* aqueous cleavage of the Si-O bond of Si(CH3)3-OSi(OH)3 (a cluster model of a silylated oxide or low-k film) by acid hydrolysis with H3O⁺, microsolvated by 3 additional H2O, c(etchant) = 1 mol/L, direct path without an adduct: r2SCAN-D4/SMD//B3LYP-D4 (remark: this method missed its lab check; probably too high, as the hydronium must stay beside the bond) ΔG(separated reactants → reactant complex) at 25 °C 18.8 kJ/mol, Gibbs energy of the transition state relative to the separated reactants (Si-O forms, Si-O breaks and H transfer, 25 °C) 97.8 kJ/mol, G(product complex) − G(separated reactants) at 25 °C 38.0 kJ/mol
* the aqueous cleavage of the Si-O bond of Si(OSiH3)2F-OSiH3 (a cluster model of SiO2) by NH2O⁻, 3 further explicit waters, etchant at 1 mol/L, associative path: r2SCAN-D4/SMD//B3LYP-D4 (remark: this method missed its lab check) ΔG(separated reactants → reactant complex) at 25 °C 22.8 kJ/mol, Gibbs energy of activation for TS1 measured from the separated reactants (Si-O formation and H transfer, 25 °C) 41.7 kJ/mol, free energy of intermediate 1 (adduct) at 25 °C with respect to the separated reactants -32.5 kJ/mol, G_rel(TS2) at 25 °C (Si–O bond making, isolated reactants = 0) 7.1 kJ/mol, relative free energy at 25 °C of the adduct formed as the second intermediate, with the sum of the isolated reactants set to zero -8.1 kJ/mol, free energy at 25 °C of the third activated complex (cleavage of the Si-O bond) with the separated reactants taken as zero 18.7 kJ/mol
* In-P bond breaking by OH⁻(aq) in InP modeled as an In(OH)2(H2O)-PH2 cluster, microsolvated by 3 additional H2O, c(etchant) = 1 mol/L, bond hydrolysis: DLPNO-CCSD(T)/CBS//B3LYP-D4 plus ωB97M-V/SMD solvation (remark: this method missed its lab check; includes the metal's uptake of water; the metal may hold too few waters) ΔG(separated reactants → reactant complex) at 25 °C -38.4 kJ/mol, Gibbs energy at 25 °C of transition state 1 (In–O formation with In–P scission) with respect to the infinitely separated reactants 78.4 kJ/mol, Gibbs energy of the intermediate relative to the separated reactants (with the bond broken and no new group other than water on the metal, 25 °C) 60.6 kJ/mol, relative free energy of the second transition structure (H transfer) at 25 °C, with the sum of the isolated reactants set to zero 64.2 kJ/mol, G(product complex) − G(separated reactants) at 25 °C -9.2 kJ/mol
* the aqueous cleavage of the Si-Ge bond of SiH2(OH)-Ge(GeH3)3 (a cluster model of SiGe) by water, 3 further explicit waters, in pure water, direct path with no adduct: LC-ωPBE-D3(BJ)/SMD//B3LYP-D4 (remark: this method missed its lab check) ΔG(separated reactants → reactant complex) at 25 °C 16.3 kJ/mol, ΔG(separated reactants → TS1) at 25 °C for Si–Ge cleavage with Si–O formation and H transfer 87.7 kJ/mol, relative Gibbs energy ΔG of the intermediate (bond cleaved, incoming group bound to the central atom, 25 °C, separated reactants as zero) 69.0 kJ/mol, relative free energy of the second transition structure (H transfer) at 25 °C, with the sum of the isolated reactants set to zero 64.8 kJ/mol, G(product complex) − G(separated reactants) at 25 °C -56.2 kJ/mol
* the aqueous cleavage of the Si-C bond of Si(OH)3-CH3 (a cluster model of a low-k organosilicate) by OH⁻, 3 further explicit waters, etchant at 1 mol/L, associative path: ωB97M-V/SMD//B3LYP-D4 (remark: this method missed its lab check) ΔG(separated reactants → reactant complex) at 25 °C 0.1 kJ/mol, ΔG_TS1 relative to the sum of the isolated reactants (Si–O bond making, T = 25 °C) 50.7 kJ/mol, ΔG(INT) vs. separated reactants (adduct, 25 °C) 36.7 kJ/mol, free energy of the second transition state (Si–C bond breaking and hydrogen transfer) relative to the isolated reactants at 25 °C 123.7 kJ/mol, G(product complex) − G(separated reactants) at 25 °C -99.9 kJ/mol
* the aqueous cleavage of the Ga-N bond of Ga(OH)2(H2O)-NHGa(OH)2(H2O) (a cluster model of GaN) by HO2⁻ (keeping its O-O bond), 3 further explicit waters, etchant at 1 mol/L, a path on which the metal first binds the new group: ωB97M-V/SMD//B3LYP-D4 (remark: this method missed its lab check; includes the metal's uptake of water; the metal may hold too few waters; forms with a further bridge, which can be much lower, were left out) ΔG(separated reactants → reactant complex) at 25 °C -54.2 kJ/mol, Gibbs energy of activation for TS1 measured from the separated reactants (Ga-O formation and H transfer, 25 °C) -12.3 kJ/mol, free energy at 25 °C of the intermediate with the bond unbroken and a new non-aqua ligand on the metal centre, relative to the isolated reactants -47.3 kJ/mol, ΔG of TS2 vs. separated reactants (Ga–N cleavage, 25 °C) 17.1 kJ/mol, G(product complex) − G(separated reactants) at 25 °C -57.0 kJ/mol
* the aqueous cleavage of the Si-Si bond of Si(SiH3)(CH3)(OH)-SiH3 (a cluster model of silicon with carbon) by water, 3 further explicit waters, in pure water, direct path with no adduct: DLPNO-CCSD(T)/CBS//B3LYP-D4 plus ωB97M-V/SMD solvation (remark: this method missed its lab check) ΔG(separated reactants → reactant complex) at 25 °C 14.9 kJ/mol, G(TS1) − G(separated reactants) for Si–O formation, Si–Si cleavage and H transfer at 25 °C 120.5 kJ/mol, relative Gibbs energy ΔG of the intermediate (bond cleaved, incoming group bound to the central atom, 25 °C, separated reactants as zero) 94.6 kJ/mol, G(product complex) − G(separated reactants) at 25 °C -81.9 kJ/mol
* Si-O bond-breaking reaction between H2O and SiF3-OH in liquid water, associative reaction in pure water with 3 more waters included explicitly: PBE0-D3(BJ)/SMD//B3LYP-D4 (remark: this method missed its lab check) ΔG(separated reactants → reactant complex) at 25 °C 7.0 kJ/mol, ΔG_TS1 relative to the sum of the isolated reactants (Si–O bond making, T = 25 °C) 15.5 kJ/mol, free energy of intermediate 1 (adduct) at 25 °C with respect to the separated reactants 6.1 kJ/mol, relative free energy at 25 °C of the adduct formed as the second intermediate, with the sum of the isolated reactants set to zero 6.9 kJ/mol, Gibbs free energy of TS3 (H transfer) relative to the separated reactants at 25 °C 6.6 kJ/mol, Gibbs free energy of the third intermediate (adduct) relative to the separated reactants at 25 °C 8.3 kJ/mol
* F⁻-induced Si–Ge bond scission in the SiGe model cluster Si(GeH3)3-GeH3 in water, 3 extra explicit H2O, [etchant] = 1 M, associative pathway: ωB97M-V/SMD//B3LYP-D4 (remark: this method missed its lab check) ΔG(separated reactants → reactant complex) at 25 °C 31.0 kJ/mol, ΔG_TS1 relative to the sum of the isolated reactants (Si–F bond making, T = 25 °C) 67.5 kJ/mol, free energy of intermediate 1 (adduct) at 25 °C with respect to the separated reactants 60.4 kJ/mol, free energy of intermediate 2, with the bond cleaved and a new group on the centre, relative to the isolated reactants at 25 °C 83.7 kJ/mol, TS3 free energy relative to the reactants at infinite separation (Si-O bond-forming step with H transfer, T = 25 °C) 104.7 kJ/mol, G(product complex) − G(separated reactants) at 25 °C 3.2 kJ/mol
* Si–N bond cleavage in Si(NHSiH3)(OSiH3)(OH)-NHSiH3 (silicon oxynitride cluster model) via acid hydrolysis with H3O⁺ in water, 3 extra explicit H2O, [etchant] = 1 M, associative pathway: ωB97M-V/C-PCM//B3LYP-D4 (remark: this method missed its lab check) ΔG(separated reactants → reactant complex) at 25 °C 20.8 kJ/mol, ΔG_TS1 relative to the sum of the isolated reactants (Si–O bond making, T = 25 °C) 40.9 kJ/mol, free energy of intermediate 1 (adduct) at 25 °C with respect to the separated reactants 30.1 kJ/mol, relative free energy at 25 °C of the adduct formed as the second intermediate, with the sum of the isolated reactants set to zero 52.3 kJ/mol, Gibbs free energy of the third intermediate (adduct) relative to the separated reactants at 25 °C 0.0 kJ/mol, ΔG‡ of TS4 (Si–N bond scission) measured from the separated reactants at 25 °C 16.9 kJ/mol
* the aqueous cleavage of the Ge-Si bond of GeH3-SiH3 (a cluster model of SiGe) by OH⁻, 3 further explicit waters, etchant at 1 mol/L, direct path with no adduct: LC-ωPBE-D3(BJ)/SMD//B3LYP-D4 (remark: this method missed its lab check) ΔG(separated reactants → reactant complex) at 25 °C 31.2 kJ/mol, Gibbs energy at 25 °C of transition state 1 (Ge–O formation with Ge–Si scission) with respect to the infinitely separated reactants 128.0 kJ/mol, relative Gibbs energy ΔG of the intermediate (bond cleaved, incoming group bound to the central atom, 25 °C, separated reactants as zero) 118.1 kJ/mol, relative free energy of the second transition structure (H transfer) at 25 °C, with the sum of the isolated reactants set to zero 121.3 kJ/mol, G(product complex) − G(separated reactants) at 25 °C 24.0 kJ/mol
* the aqueous cleavage of the Si-F bond of SiF3-F by HO2⁻ (keeping its O-O bond), 3 further explicit waters, etchant at 1 mol/L, associative path: DLPNO-CCSD(T)/CBS//B3LYP-D4 plus ωB97M-V/SMD solvation (remark: this method missed its lab check) ΔG(separated reactants → reactant complex) at 25 °C 19.8 kJ/mol, free energy of intermediate 1 (adduct) at 25 °C with respect to the separated reactants -75.2 kJ/mol, G_rel(TS2) at 25 °C (Si–O bond making, isolated reactants = 0) -58.5 kJ/mol, relative free energy at 25 °C of the adduct formed as the second intermediate, with the sum of the isolated reactants set to zero -71.9 kJ/mol, ΔG‡ of TS3 (step with 3 H transfers) with respect to the separated reactants at 25 °C -35.7 kJ/mol, Gibbs free energy of the third intermediate (adduct) relative to the separated reactants at 25 °C -69.8 kJ/mol
* the aqueous oxidation of the Si-H bond of Si(OSiH3)3-H (a cluster model of silicon's native oxide) by HO2⁻, 3 further explicit waters, etchant at 1 mol/L, multistep oxidation: ωB97M-V/SMD//B3LYP-D4 (remark: this method missed its lab check) ΔG(separated reactants → reactant complex) at 25 °C 25.6 kJ/mol, ΔG_TS1 relative to the sum of the isolated reactants (Si–O bond making, T = 25 °C) 30.1 kJ/mol, ΔG(INT) vs. separated reactants (adduct, 25 °C) -1.3 kJ/mol, G(product complex) − G(separated reactants) at 25 °C -459.8 kJ/mol
* silicon–carbon bond scission by the HF2⁻ ion in water for SiC or SiCO modeled as the cluster Si(OH)3-CH2SiH3, 6 extra explicit H2O, [etchant] = 1 M, associative pathway: ωB97M-V/SMD//B3LYP-D4 (remark: this method missed its lab check) ΔG(separated reactants → reactant complex) at 25 °C 19.2 kJ/mol, ΔG_TS1 relative to the sum of the isolated reactants (Si–F bond making, T = 25 °C) 69.3 kJ/mol, ΔG(INT) vs. separated reactants (adduct, 25 °C) 54.0 kJ/mol, ΔG(25 °C) for separated reactants → TS2 (3 H transfers accompanying Si–C cleavage) 151.1 kJ/mol, G(product complex) − G(separated reactants) at 25 °C -76.4 kJ/mol
* the aqueous cleavage of the P-O bond of PO(OH)2-OSi(OH)3 (a cluster model of phosphosilicate glass) by water (helped by H3PO4), 3 further explicit waters, etchant at 1 mol/L, associative path: ωB97M-V/SMD//B3LYP-D4 (remark: this method missed its lab check) ΔG(separated reactants → reactant complex) at 25 °C 1.6 kJ/mol, Gibbs free energy of the first transition state (P-O bond formation and 2 H transfers) relative to the separated reactants at 25 °C 93.7 kJ/mol, ΔG(INT) vs. separated reactants (adduct, 25 °C) 80.4 kJ/mol, relative Gibbs energy of TS2 at 25 °C (P-O cleavage and 2 H transfers, separated reactants set to zero) 97.5 kJ/mol, G(product complex) − G(separated reactants) at 25 °C -3.9 kJ/mol
* rupture of the Si–N bond of Si(NH2)3-NHSiH3 (a molecular model of silicon nitride) by the OH⁻ anion together with the N(CH3)4⁺ cation in water, with 3 extra water molecules treated explicitly, 1 mol L⁻¹ preassembled etchant, via an associative pathway: r2SCAN-D4/SMD//B3LYP-D4 (remark: this method missed its lab check) ΔG(separated reactants → reactant complex) at 25 °C 21.3 kJ/mol, ΔG_TS1 relative to the sum of the isolated reactants (Si–O bond making, T = 25 °C) 69.3 kJ/mol, free energy of intermediate 1 (adduct) at 25 °C with respect to the separated reactants 30.0 kJ/mol, relative free energy of the second transition structure (H transfer) at 25 °C, with the sum of the isolated reactants set to zero 24.5 kJ/mol, relative free energy at 25 °C of the adduct formed as the second intermediate, with the sum of the isolated reactants set to zero 12.6 kJ/mol, Gibbs free energy of the third intermediate (adduct) relative to the separated reactants at 25 °C 54.3 kJ/mol
* Si–N bond-breaking step in wet etching of silicon nitride by aqueous OH⁻ (Si(NH2)-NH at one corner of a Si4(NH)6 cage cluster, H at the others), 3 extra explicit H2O, [etchant] = 1 M, associative pathway: r2SCAN-D4/SMD//B3LYP-D4 (remark: this method missed its lab check) ΔG(separated reactants → reactant complex) at 25 °C 20.2 kJ/mol, ΔG_TS1 relative to the sum of the isolated reactants (Si–O bond making, T = 25 °C) 48.4 kJ/mol, ΔG(INT) vs. separated reactants (adduct, 25 °C) 19.9 kJ/mol, ΔG(separated reactants → TS2) for Si–N bond cleavage with transfer of hydrogen at 25 °C 25.1 kJ/mol, G(product complex) − G(separated reactants) at 25 °C -101.1 kJ/mol
* the aqueous cleavage of the Si-N bond of Si(OSi(OH)3)(OH)2-NHSiH3 (a cluster model of nitride with silica on it) by acid hydrolysis with H3O⁺, 3 further explicit waters, etchant at 1 mol/L, associative path: r2SCAN-D4/SMD//B3LYP-D4 (remark: this method missed its lab check) ΔG(separated reactants → reactant complex) at 25 °C 17.1 kJ/mol, ΔG_TS1 relative to the sum of the isolated reactants (Si–O bond making, T = 25 °C) 34.1 kJ/mol, free energy of intermediate 1 (adduct) at 25 °C with respect to the separated reactants 16.7 kJ/mol, relative free energy at 25 °C of the adduct formed as the second intermediate, with the sum of the isolated reactants set to zero 25.6 kJ/mol, free energy at 25 °C of the third activated complex (cleavage of the Si-N bond) with the separated reactants taken as zero 33.5 kJ/mol, G(product complex) − G(separated reactants) at 25 °C -41.1 kJ/mol
* cleavage of the Ge–O bond by HF in water for the Ge(OH)3-OSi(OH)3 cluster model of oxidized SiGe, 3 extra explicit H2O, [etchant] = 1 M, associative pathway: ωB97M-V/SMD//B3LYP-D4 (remark: this method missed its lab check) ΔG(separated reactants → reactant complex) at 25 °C 13.8 kJ/mol, ΔG_TS1 relative to the sum of the isolated reactants (Ge–F bond making, T = 25 °C) 30.1 kJ/mol, free energy of intermediate 1 (adduct) at 25 °C with respect to the separated reactants 11.9 kJ/mol, relative free energy of the second transition structure (H transfer) at 25 °C, with the sum of the isolated reactants set to zero 15.4 kJ/mol, relative free energy at 25 °C of the adduct formed as the second intermediate, with the sum of the isolated reactants set to zero 13.9 kJ/mol, free energy at 25 °C of the third activated complex (cleavage of the Ge-O bond) with the separated reactants taken as zero 20.9 kJ/mol
* aqueous cleavage of the Si-O bond of Si(CH3)(OCH3)(CH2OC(O)(C(CH3)(=CH2)))-OCH3 by acid hydrolysis with H3O⁺, 3 extra explicit H2O, [etchant] = 1 M, associative pathway: r2SCAN-D4/SMD//B3LYP-D4 (remark: this method missed its lab check; probably too high, as the hydronium must stay beside the bond) ΔG(separated reactants → reactant complex) at 25 °C 14.1 kJ/mol, Gibbs energy of activation for TS1 measured from the separated reactants (Si-O formation and H transfer, 25 °C) 62.0 kJ/mol, ΔG(INT) vs. separated reactants (adduct, 25 °C) 60.7 kJ/mol, ΔG(separated reactants → TS2) for Si–O bond cleavage with transfer of hydrogen at 25 °C 63.2 kJ/mol, G(product complex) − G(separated reactants) at 25 °C 16.7 kJ/mol
* F⁻-induced Hf–O bond scission in the HfO2 model cluster Hf(OH)3-OHf(OH)3 in water, no further explicit waters, etchant at 1 mol/L, a path on which the metal first binds the new group: PBE0-D3(BJ)/SMD//B3LYP-D4 (remark: this method missed its lab check; includes the metal's uptake of water; the metal may hold too few waters; with so few waters the separated reactants lie too high, so the etchant seems too reactive; forms with a further bridge, which can be much lower, were left out) ΔG(separated reactants → reactant complex) at 25 °C -47.3 kJ/mol, ΔG_TS1 relative to the sum of the isolated reactants (Hf–F bond making, T = 25 °C) -31.3 kJ/mol, relative Gibbs energy of intermediate 1 (bond intact, new group other than H2O on the metal center, 25 °C, separated reactants = 0) -101.2 kJ/mol, relative free energy of the second transition structure (H transfer) at 25 °C, with the sum of the isolated reactants set to zero -0.5 kJ/mol, free energy of intermediate 2, with the bond unbroken and a new non-aqua ligand on the metal centre, relative to the isolated reactants at 25 °C -50.7 kJ/mol, free energy at 25 °C of the third activated complex (cleavage of the Hf-O bond) with the separated reactants taken as zero -3.4 kJ/mol
* aqueous cleavage of the Si-Ge bond of Si(OSiH3)3-GeH3 (a cluster model of SiGe under its native oxide) by water, associative reaction in pure water with 3 more waters included explicitly: ωB97M-V/SMD//B3LYP-D4 (remark: this method missed its lab check) ΔG(separated reactants → reactant complex) at 25 °C 26.8 kJ/mol, ΔG_TS1 relative to the sum of the isolated reactants (Si–O bond making, T = 25 °C) 50.1 kJ/mol, free energy of intermediate 1 (adduct) at 25 °C with respect to the separated reactants 49.6 kJ/mol, ΔG(separated reactants → TS2) for Si–Ge bond cleavage with transfer of hydrogen at 25 °C 92.3 kJ/mol, free energy of intermediate 2, with the bond cleaved and a new group on the centre, relative to the isolated reactants at 25 °C 54.7 kJ/mol, G(product complex) − G(separated reactants) at 25 °C -85.4 kJ/mol
* Ga-N bond breaking by OH⁻(aq) in GaN modeled as a Ga(OH)2(H2O)-NHGa(OH)2(H2O) cluster, microsolvated by 3 additional H2O, c(etchant) = 1 mol/L, bond hydrolysis: PBE0-D3(BJ)/SMD//B3LYP-D4 (remark: this method missed its lab check; includes the metal's uptake of water; the metal may hold too few waters; forms with a further bridge, which can be much lower, were left out) ΔG(separated reactants → reactant complex) at 25 °C -54.1 kJ/mol, transition-state Gibbs energy with respect to the separated reactants (Ga–N scission, 25 °C) 11.5 kJ/mol, G(product complex) − G(separated reactants) at 25 °C -58.6 kJ/mol
* the aqueous cleavage of the Si-Cl bond of Si(SiH3)3-Cl (a cluster model of silicon after a halogen's etch) by water (helped by H3PO4), 3 further explicit waters, etchant at 1 mol/L, associative path: LC-ωPBE-D3(BJ)/SMD//B3LYP-D4 (remark: this method missed its lab check) ΔG(separated reactants → reactant complex) at 25 °C 31.0 kJ/mol, ΔG_TS1 relative to the sum of the isolated reactants (Si–O bond making, T = 25 °C) 39.8 kJ/mol, ΔG(INT) vs. separated reactants (adduct, 25 °C) 37.7 kJ/mol, ΔG(separated reactants → TS2) for Si–Cl bond cleavage with transfer of hydrogen at 25 °C 34.6 kJ/mol, G(product complex) − G(separated reactants) at 25 °C 4.1 kJ/mol
* the aqueous cleavage of the Zr-N bond of Zr(OH)3-NH2 (a cluster model of the oxidised surface of a nitride of Zr) by HF with H3O⁺, 3 further explicit waters, etchant at 1 mol/L, its parts already together, a path on which the metal first binds the new group: ωB97M-V/SMD//B3LYP-D4 (remark: this method missed its lab check; includes the metal's uptake of water; the metal may hold too few waters) ΔG(separated reactants → reactant complex) at 25 °C -160.1 kJ/mol, ΔG_TS1 relative to the sum of the isolated reactants (Zr–F bond making, T = 25 °C) -116.9 kJ/mol, free energy at 25 °C of the intermediate with the bond unbroken and a new non-aqua ligand on the metal centre, relative to the isolated reactants -189.0 kJ/mol, ΔG of TS2 vs. separated reactants (Zr–N cleavage, 25 °C) -149.5 kJ/mol, G(product complex) − G(separated reactants) at 25 °C -198.2 kJ/mol
* the aqueous cleavage of the Si-Cl bond of Si(OH)3-Cl by acid hydrolysis with H3O⁺, 3 further explicit waters, etchant at 1 mol/L, associative path: LC-ωPBE-D3(BJ)/SMD//B3LYP-D4 (remark: this method missed its lab check; probably too high, as the hydronium must stay beside the bond) ΔG(separated reactants → reactant complex) at 25 °C 33.1 kJ/mol, ΔG_TS1 relative to the sum of the isolated reactants (Si–O bond making, T = 25 °C) 71.1 kJ/mol, ΔG(INT) vs. separated reactants (adduct, 25 °C) 63.3 kJ/mol, ΔG(separated reactants → TS2) for Si–Cl bond cleavage with transfer of hydrogen at 25 °C 60.6 kJ/mol, G(product complex) − G(separated reactants) at 25 °C 34.3 kJ/mol
* HF-mediated Si–N bond cleavage in the SiF3-N(SiH3)2 cluster model of SiN_x in water, 3 extra explicit H2O, [etchant] = 1 M, associative pathway: LC-ωPBE-D3(BJ)/SMD//B3LYP-D4 (remark: this method missed its lab check) ΔG(separated reactants → reactant complex) at 25 °C 33.8 kJ/mol, Gibbs free energy of the first transition state (Si-F bond formation and 2 H transfers) relative to the separated reactants at 25 °C 35.6 kJ/mol, free energy of intermediate 1 (adduct) at 25 °C with respect to the separated reactants 0.6 kJ/mol, relative free energy of the second transition structure (H transfer) at 25 °C, with the sum of the isolated reactants set to zero 21.2 kJ/mol, relative free energy at 25 °C of the adduct formed as the second intermediate, with the sum of the isolated reactants set to zero 2.7 kJ/mol, G(TS3, Si-O forming) − G(separated reactants) at 25 °C 19.8 kJ/mol
* Si–O scission (cluster: Si(CH3)3-OSiH3, model for: low-k OSG, etchant: aq. HF2⁻), 3 extra explicit H2O, [etchant] = 1 M, associative pathway: LC-ωPBE-D3(BJ)/SMD//B3LYP-D4 (remark: this method missed its lab check) ΔG(separated reactants → reactant complex) at 25 °C 32.3 kJ/mol, ΔG_TS1 relative to the sum of the isolated reactants (Si–F bond making, T = 25 °C) 91.2 kJ/mol, ΔG(INT) vs. separated reactants (adduct, 25 °C) 86.4 kJ/mol, G(product complex) − G(separated reactants) at 25 °C 33.2 kJ/mol
* Si–N bond cleavage in Si(OSiH3)(NH2)2-NHSiH3 (silicon oxynitride cluster model) via acid hydrolysis with H3O⁺ in water, 3 extra explicit H2O, [etchant] = 1 M, associative pathway: LC-ωPBE-D3(BJ)/SMD//B3LYP-D4 (remark: this method missed its lab check) ΔG(separated reactants → reactant complex) at 25 °C -7.0 kJ/mol, ΔG_TS1 relative to the sum of the isolated reactants (Si–O bond making, T = 25 °C) 8.7 kJ/mol, free energy of intermediate 1 (adduct) at 25 °C with respect to the separated reactants -16.7 kJ/mol, relative free energy at 25 °C of the adduct formed as the second intermediate, with the sum of the isolated reactants set to zero -5.6 kJ/mol, Gibbs free energy of the third intermediate (adduct) relative to the separated reactants at 25 °C -61.6 kJ/mol, ΔG (separated reactants → TS4, Si–O bond forms, T = 25 °C) -24.0 kJ/mol
* Ge–H bond oxidation in GeH2(GeH3)-H (germanium cluster model) by aqueous H2O2, oxidation by a one-step mechanism, 1 mol dm⁻³ etchant, 3 explicit water molecules added: r2SCAN-D4/SMD//B3LYP-D4 (remark: this method missed its lab check) ΔG(separated reactants → reactant complex) at 25 °C 28.0 kJ/mol, Gibbs energy of activation Δ‡G from separate reactants (T = 25 °C, making Ge–O and H–O, breaking Ge–H and O–O, transferring 4 H) 92.3 kJ/mol, G(product complex) − G(separated reactants) at 25 °C -335.7 kJ/mol
* aqueous-phase reaction of HF, aided by H3O⁺, with the silicon nitride model compound SiF3-NHSi(OH)3 to break the Si–N bond, with 3 extra water molecules treated explicitly, 1 mol L⁻¹ preassembled etchant, via an associative pathway: LC-ωPBE-D3(BJ)/SMD//B3LYP-D4 (remark: this method missed its lab check) ΔG(separated reactants → reactant complex) at 25 °C 23.5 kJ/mol, Gibbs energy of activation for TS1 measured from the separated reactants (Si-F formation and H transfer, 25 °C) 42.5 kJ/mol, free energy of intermediate 1 (adduct) at 25 °C with respect to the separated reactants 21.3 kJ/mol, relative free energy of the second transition structure (H transfer) at 25 °C, with the sum of the isolated reactants set to zero 27.8 kJ/mol, relative free energy at 25 °C of the adduct formed as the second intermediate, with the sum of the isolated reactants set to zero -17.5 kJ/mol, TS3 free energy relative to the reactants at infinite separation (Si-O bond-forming step with H transfer, T = 25 °C) -5.0 kJ/mol
* F⁻-induced Ge–Si bond scission in the SiGe model cluster Ge(SiH3)(OH)2-SiH3 in water, no further explicit waters, etchant at 1 mol/L, associative path: PBE0-D3(BJ)/SMD//B3LYP-D4 (remark: this method missed its lab check; with so few waters the separated reactants lie too high, so the etchant seems too reactive) ΔG(separated reactants → reactant complex) at 25 °C -27.2 kJ/mol, ΔG_TS1 relative to the sum of the isolated reactants (Ge–F bond making, T = 25 °C) -12.1 kJ/mol, free energy of intermediate 1 (adduct) at 25 °C with respect to the separated reactants -26.3 kJ/mol, ΔG of TS2 vs. separated reactants (Ge–Si cleavage, 25 °C) 44.0 kJ/mol, free energy of intermediate 2, with the bond cleaved and a new group on the centre, relative to the isolated reactants at 25 °C 38.5 kJ/mol, Gibbs free energy of TS3 (H transfer) relative to the separated reactants at 25 °C 46.5 kJ/mol